compound; space group; system; theory; remark; result
silicon adatom on iridium (110); -; -; transition-state theory on PBEsol; "the same calculation in r2SCAN+rVV10 missed its lab check on barriers; the prefactor is assumed, and may be tenfold off"; "k_ex per path, adatom ↔ surface atom (T = 25 °C) 1.5e-07 s⁻¹; k_ex per path, adatom ↔ surface atom (T = 100 °C) 0.0011 s⁻¹; k_ex per path, adatom ↔ surface atom (T = 250 °C) 27 s⁻¹; k_ex per path, adatom ↔ surface atom (T = 400 °C) 7500 s⁻¹"
breaking in water of the hafnium–oxygen bond of Hf(OH)₃-OHf(OH)₃, a cluster mimicking HfO₂, by NH₂OH binding through its own oxygen; -; pathway with the entering group first bound to the metal, at 1 M etchant with 3 more explicit waters; LC-ωPBE-D3(BJ)/SMD//B3LYP-D4; "this method missed its lab check; the metal has fewer neighbors than in many solids, so may react far more easily than its film; the metal may hold too few waters; ωB97M-V's barriers on metals are below measured ones; forms with a further bridge, which can be much lower, were left out"; "maximum Gibbs energy rise from the reactants or any minimum to a later transition state at 25 °C 53.0 kJ/mol; log10 of the Eyring rate constant per bond (s⁻¹) at 25 °C and 1 M etchant 3.5"
GaAs; -; As_Ga–Sn_Ga center, charge 0, spin 1/2, about Cs symmetry, nucleus: As with 4 Ga at 2.44 to 2.45 Å, 5.56 Å from the atom with the most spin; DFT-HSE06; "the isotropic part lacks core polarization; in a test radical the isotropic part was over 25% off the all-electron value"; "isotropic hyperfine coupling to arsenic-75 52.4 MHz; axial component T of the As-75 hyperfine tensor (A∥ = a_iso + 2T) 4.20 MHz"
zircon-type ZrSiO₄; -; Sbᵢ migration, path: the lowest for long-range travel along one line, charge +3; DFT-HSE06; not checked against measurements; "diffusion energy barrier 1.88 eV; migration volume (positive if pressure raises the barrier) -1.7 Å^3; biaxial strain sensitivity of the activation energy for migration, (001) plane, tension positive 8 meV/%; strain derivative of the migration barrier for uniaxial stress along [100] (tensile strain positive) 4 meV/%"
clean Si(001)-2×1 covered by a two-atomic-layer Ge overlayer; -; neutral Pb atom on Si's site, 2.36 nm² simulation cell; r2SCAN+rVV10; -; "average Pb–host bond length, third atomic layer, between dimer rows 2.62 Å; mean Pb–host bond length at a layer-4 site between the dimer rows 2.60 Å; average Pb bond length to host neighbours, layer 4 (under a dimer row) 2.60 Å; average bond length between a Pb atom in the sixth atomic layer and its host neighbors 2.58 Å; mean bond length of Pb to its host neighbors in the ninth layer 2.57 Å"
bilayer of GaSe-type Ga2SSe (Se-Ga-Ga-S from the bottom) on GaS in AbbA CaaC stacking; -; stacking written from the bottom layer up, anion sites capitalized, lattice mismatch fully accommodated by strain; DFT (LDA); not checked against measurements; "relative energy with respect to AbbA BccB stacking -3.47 meV per unit cell; perpendicular distance between facing atomic planes of neighbouring layers 3.074 Å; electrostatic potential offset between vacuum plateaus (top minus bottom) -169.3 mV; rigid-layer shear mode frequency 16.0 cm-1; layer-breathing phonon frequency with the layers treated as rigid 27.8 cm-1"
IrO₂; P4₂/mnm; point defect Pd_Ir; RPBE on r2SCAN geometries; not checked against measurements; Pd impurity formation energy, referenced to bulk Pd and bulk Ir 1.30 eV
pristine Ni(111); -; ordered monolayer of the carboxylic acid C7H5F9O2 (R-COOH → RCOO* + ½ H2, R = 1H,1H,2H,2H-perfluorohexyl), areal density 3.21 nm⁻², 1-molecule supercell; rev-vdW-DF2; this kind of calculation missed its lab check; molecular layer thickness, taken as the vertical distance from the uncoated surface's top atom to the layer's top atom, H not counted 9.9 Å
rhombohedral LaAlO3; R-3c; Co on Al's site, net spin 3 μB at charge -1 and 2 μB at charge -2; DD-r2SCAN + one-dimensional multiphonon theory with HSE06 coupling; "a lower electronic state was found; depends on where the coupling is taken; such values missed their lab check badly, and real capture can be far faster"; electron trapping cross-section at 300 K, direct multiphonon mechanism, trap charge -1 before capture 8.8e-20 cm²
HfF4(100); -; ligand transfer F* + Zn(C2H5)2 → C2H5* + ZnF(C2H5), which hands C2H5 to a top Hf atom (originally bonded to 6 F), 1.52 nm² cell; RPBE//r2SCAN+rVV10; "r2SCAN+rVV10 missed its lab check on barriers; a higher saddle may lie on the way; the barrier may be largely the molecule's release from another site"; "intrinsic barrier from the adsorbed state 0.46 eV; transition state energy with respect to the separated reactants 0.91 eV; reverse activation energy from the adsorbed products 0.37 eV; maximum energy climb along the path through desorption, from any state to a later one 1.37 eV"
a single Co adatom on Cu(100) with Pd in a quarter of its top layer; -; -; RPBE; "the same calculation in r2SCAN+rVV10 missed its lab check on metal adatoms; the added element's arrangement is assumed"; energy change on adsorbing an isolated atom on the surface (negative if bound) -2.637 eV
corundum (Al₂O₃); -; Hf_Al–Hᵢ center, total magnetic moment 1 μB for q = +1 and 0 μB for q = 0; DFT-r2SCAN; "one charge is never the lowest (negative U); such energies were too low in their lab check"; "E_em for electron capture at q = +1 (vertical, if radiative) 3.03 eV; Franck-Condon photoionization energy for electron release from charge 0 6.33 eV; vertical optical emission energy, defect to valence band, charge 0 before capture 0.82 eV; vertical absorption energy for exciting a valence band electron to the defect at charge +1 4.13 eV"
the reaction Rh(acac)(cod)* → Rh(acac)* + cod* on Rh(111) precovered with 5.1 H per nm²; -; 1.57 nm² cell, acac: acetylacetonate, cod: 1,5-cyclooctadiene; harmonic transition-state theory on rev-vdW-DF2; "this method missed its lab check on clean surfaces' barriers; only an estimate, as no saddle converged; may be too fast, as any rise to the separated fragments isn't counted"; "log10(k_1/s⁻¹), forward step, T = 200 °C -5.2; log10(k_1/s⁻¹), forward step, T = 300 °C -1.6; log10(k_1/s⁻¹), forward step, T = 400 °C 1.0"
wurtzite-structure ZnO with 2.08% cation-site occupancy by tin and 2.08% charge-compensating metal-site vacancies; -; 0 GPa, Zn₄₆SnO₄₈ quasirandom supercell, single configuration; r2SCAN+rVV10; not checked against measurements; "lattice parameter a 3.239 Å; lattice parameter c 5.180 Å"
4H-SiC; P63mc; S on Si's site, 4H polytype, charge 0, Cs symmetry, local vibrational mode: the 3rd highest of 4 found about its light atoms, mostly of atoms other than the defect's S, in a phonon gap; DFT-r2SCAN; -; "fraction of the mode's kinetic energy on a C atom 1.81 Å from the defect's S atom (largest fraction among 3 such atoms) 0.53; proportion of the vibrational mode's kinetic energy localised on the sulfur of the defect 0.08; squared amplitude of the normalized mass-weighted eigenvector on a C atom close to the defect 0.07; 2nd largest fractional contribution to the mode kinetic energy among the 3 C neighbours 1.81 Å away from the S of the defect 0.04; mode KE fraction on one C at 1.81 Å from defect S (3rd highest of 3 values) 0.02"
silicon vacancy near the interface between SiO₂ and Si₀.₅Ge₀.₅(001) strained to the Si lattice; -; 7.9 angstroms inside the Si₀.₅Ge₀.₅ from interface 1, at a site with 2 Ge and 2 Si bonds; DFT-HSE06; one site in one model; "total spin magnetic moment (q = -2) 0.00 μ_B; d(Si–Si), shortest across the vacancy in the -2 charge state 2.72 Å"
reaction Ti(CH3CH(CH2)CH3)CpCl2* → TiCpCl2* + CH3CH(CH2)CH3* on Al-terminated γ-TiAl(110); -; -; harmonic transition-state theory on RPBE//rev-vdW-DF2; a lower path, on which other bonds change too, may exist; "log10(k_1/s⁻¹), forward step, T = 200 °C 7.6; log10(k_1/s⁻¹), forward step, T = 300 °C 8.7; log10(k_1/s⁻¹), forward step, T = 400 °C 9.4"
Ga on As's site near the interface of Al2O3 on In0.5Ga0.5As(110); -; 3.1 Å into the In0.5Ga0.5As from interface 1, the upper (110) face of In0.5Ga0.5As against Al2O3, at a site bonded to 2 Ga + 2 In; DFT-HSE06; "one site in one model; one charge is only metastable; this method missed its lab check"; "vertical charge transition level above the In₀.₅Ga₀.₅As VBM (charge -1 → -2) 1.03 eV; Franck-Condon relaxation energy in charge state -2 after the vertical transition from -1 0.28 eV; ΔQ (-1/-2) 3.8 amu^½ Å"
Mg on Ga's site near the interface of amorphous Al2O3 on β-Ga2O3(-201); -; interface 1, 2.2 Å deep in β-Ga₂O₃; HISS; "one site in one model; the same calculation in HSE06 missed its lab check"; Fermi-level position of the 0/-1 charge-state crossover above the β-Ga₂O₃ VBM 1.52 eV
dissociation RuF₅* → RuF₄* + F* on the mixed Ru/Si-terminated RuSi(110) surface (CsCl structure) precovered with 3.1 N(CH₃)₂ per nm²; -; periodic surface cell of 0.97 square nanometres; rev-vdW-DF2; "this method missed its lab check on clean surfaces' barriers; the saddle has no imaginary mode on a rigid slab; the clean surface's value is doubtful"; E_TS(covered) − E_TS(clean), both relative to the gas phase -0.71 eV
free-molecule process ScCl₃(thf) + e⁻ → ScCl₂(thf)⁺ + Cl⁻ + e⁻; -; thf: tetrahydrofuran; r2SCAN-D4//ωB97X-D3(BJ); not checked against measurements; thermochemical reaction threshold ΔE(0 K) 7.49 eV
5-atom Bi nanocluster on adsorbate-free beta-Mo₂N(001); -; minimum-energy piled-up or vertical arrangement; DFT-PBEsol; -; "shortest intracluster Bi–Bi distance 2.99 Å; nearest-neighbour distance to surface N 2.61 Å; net Bader charge of the cluster -0.17 e; net Hirshfeld spin moment of the cluster 0.0 μ_B; adhesion energy from a single-point free-cluster reference at the supported geometry (positive if bound) 8.20 eV"
Ni2Si; Pnma; Al on Ni's site, the lowest of the inequivalent sites, rich limits set by the pure elements or spontaneous vacancies, ignoring other compounds; PBEsol on r2SCAN geometries; not checked against measurements; "dissolution energy of Al from bulk Al (Ni-rich) 0.85 eV; dissolution energy of Al from bulk Al (Si-rich) -0.09 eV"
N(ads) on bare Nb(110), atomic adsorption; -; 0.81 adsorbates per nm²; RPBE; the same calculation in r2SCAN+rVV10 missed its lab check; "adsorption energy (negative if bound) -7.26 eV; adsorption energy per half N₂ molecule consumed, free N₂ as reference -2.20 eV"
cassiterite (SnO₂); -; N_O–Zn_Sn center, charge -2, spin 1/2, about C2v symmetry, nucleus: Zn with 1 N at 2.06 Å and 5 O at 2.06 to 2.14 Å, part of the defect, 2.06 Å from the atom with the most spin; PBEsol on HSE06 geometries; the isotropic part lacks core polarization; "isotropic hyperfine coupling constant of ⁶⁷Zn -18.4 MHz; b(⁶⁷Zn) (hyperfine convention A∥ = a + 2b) -1.12 MHz"
ordered Hf₀.₅Zr₀.₅O₂; Pc; Ti_Hf–Hᵢ center, polar orthorhombic phase, Hf and Zr in alternate (001) planes, charge 0, C1 symmetry, local vibrational mode: the highest of 3, mainly a stretch of O-H; DFT-r2SCAN; -; "mode frequency (harmonic) 3616 cm-1; ω_harm (defect H → D) 2629 cm-1; harmonic LVM frequency with one ¹⁶O located 0.97 Å from the defect H replaced by ¹⁸O 3604 cm-1"
CuAl₂; I4/mcm; potassium diffusing by the vacancy mechanism, on the Al sublattice, in a pair with one Al vacancy; optB86b-vdW on r2SCAN geometries; not checked against measurements; E_b(solute–vacancy), with E_b > 0 for attraction 1.39 eV
monoclinic ZrO₂; P2₁/c; point defect Sr_Zr, total magnetic moment 1 μB for q = -1 and 0 μB for q = -2; HISS; "one charge is never the lowest (negative U); such values missed their lab check"; "Franck–Condon energy E_FC in final charge state -1, from the ground-state geometry of initial charge state -2 1.47 eV; Huang–Rhys factor in charge state -1, starting from the geometry of charge state -2 35; 1D effective phonon energy ħΩ, charge -1, -1/-2 CCD 37 meV; Franck–Condon energy E_FC in final charge state -2, from the ground-state geometry of initial charge state -1 1.80 eV; Huang–Rhys factor in charge state -2, starting from the geometry of charge state -1 44; 1D effective phonon energy ħΩ, charge -2, -1/-2 CCD 37 meV"
Ge(110), with one F on each top Ge atom; -; "etch step (*Ge)GeF3 + Br(g) → *Ge• + GeBrF3(g) (Br• breaking the last Ge-Ge back bond; once the site has reacted with 2 F2), 1.36 nm² cell"; HSE06-D3(BJ)//r2SCAN+rVV10; "not checked against measurements; without the halogen atom's spin-orbit coupling"; energy of adsorption before the reaction step (negative if bound) -0.16 eV
SiCl₄ adsorbed on the Co/Si-terminated (100) surface of CoSi precovered with 1.3 iPr-amd per nm²; -; 1.56 nm² cell, iPr-amd: N,N'-diisopropylacetamidinate; r2SCAN+rVV10//rev-vdW-DF2; "the same calculation in rev-vdW-DF2 missed its lab check on clean surfaces; the slab's lower magnetic state isn't used; the clean surface's cell may differ in width"; coverage-induced change in adsorption energy from the clean surface (positive if weaker) 0.15 eV
NiCl₂/Ni₂Al₃(101̄1) (Al-terminated); -; -; rev-vdW-DF2; -; "zero-point energy change on adsorption (ΔZPE) 0.02 eV; net charge of the adsorbed species by Bader analysis -2.85 e; work function change upon adsorption at one adsorbate per 1.21 nm² 0.64 eV; largest harmonic frequency of the adsorbed species 265 cm-1"
bare Al(111); -; ordered monolayer of the alcohol C12H26O (R-OH → RO* + ½ H2, R = dodecyl), 3.63 molecules per nm², 1 per cell; optB88-vdW on rev-vdW-DF2 geometries; "not checked against measurements; a thicker slab binds a little more weakly"; energy of reaction per attached molecule starting from the unfunctionalised substrate and the gas (negative if downhill) -2.50 eV